ωB97X-D3(BJ) predicts that gaseous ClO2 (name: chlorine dioxide) has a ZPVE of 0.170 eV.

ωB97X-D3(BJ) predicts that gaseous InMe2(NiPr2)⁻ (doublet, anion of: (diisopropylamido)dimethylindium) has a ZPVE of 7.171 eV.

ωB97X-D3(BJ) gives gaseous Si(CF3)Cl2 (name: dichloro(trifluoromethyl)silicon) a ZPVE of 0.488 eV, a harmonic frequency of the softest vibrational mode of 40 cm^-1 and a highest ν_harm of 1202 cm^-1.

ωB97X-D3(BJ) gives gaseous Cr(PF3)3⁻ (sextet, anion of: tris(trifluorophosphine)chromium) (remark: a ground state's spin is unsure) a ZPVE of 0.812 eV.

ωB97X-D3(BJ) predicts that gaseous BH(NEtMe) (name: (ethylmethylamido)hydridoboron) has a ZPVE of 3.349 eV.

ωB97X-D3(BJ) predicts that gaseous SiMeCl2⁻ (singlet, anion of: dichloro(methyl)silicon) has a ZPVE of 1.064 eV, a harmonic frequency of the softest vibrational mode of 150 cm^-1 and a highest ν_harm of 3126 cm^-1.

ωB97X-D3(BJ) gives gaseous Bi(OH)2⁺ (singlet, cation of: dihydroxobismuth) a ZPVE of 0.725 eV, a harmonic frequency of the softest vibrational mode of 204 cm^-1 and a highest ν_harm of 3828 cm^-1.

ωB97X-D3(BJ) predicts that gaseous MoO2ClI (name: chloroiododioxomolybdenum) has a ZPVE of 0.246 eV, a harmonic frequency of the softest vibrational mode of 93 cm^-1 and a highest ν_harm of 1108 cm^-1.